{"formula": "TiO2 (rutile phase, 8-f.u. supercell, 1 Ti replaced with Zr)", "case": "(101) film coherently strained to RuO2, space group P-1", "xc": "HSE06 on r2SCAN+rVV10 geometries", "remark": "not checked against measurements; for one orientation of the dopants", "theoretical energy gap [eV]": 3.5}
{"formula": "B2 PdAl", "sg": "Pm-3m", "case": "structure optimized with r2SCAN", "xc": "r2SCAN+SOC + Boltzmann transport with a constant relaxation time", "remark": "the same calculation in r2SCAN missed its lab check on Hall coefficients for a constant mean free path", "normal Hall coefficient at 295 K (low field, negative for n-type conduction) [×10⁻¹⁰ m³/C]": 0.459}
{"formula": "Be substituting for Al at the 180° domain wall on (10-10) in wurtzite AlN", "case": "inversion domain boundary of zigzag IDB* type, charge state -1, wall area per defect 185 Å², wall advancing as a flat plane", "xc": "HSE06 on r2SCAN+rVV10 geometries", "remark": "not checked against measurements", "domain-wall motion barrier without the defect, for the same wall area [eV]": 5.947}
{"formula": "a 5-layer stack of BN in Ab Bc Ca Ab Ba stacking", "case": "sites lettered from the bottom, anions in capitals", "xc": "HSE06 on r2SCAN+rVV10 geometries", "remark": "not checked against measurements", "absolute K-point VBM position (referenced to the vacuum above) [eV]": -6.274, "share of the VBM partial charge density in layer 1 from the bottom [%]": 100, "share of the VBM partial charge density in layer 2 from the bottom [%]": 0.00, "share of the VBM partial charge density in layer 3 from the bottom [%]": 0.00, "share of the VBM partial charge density in layer 4 from the bottom [%]": 0.00, "share of the VBM partial charge density in layer 5 from the bottom [%]": 0.00}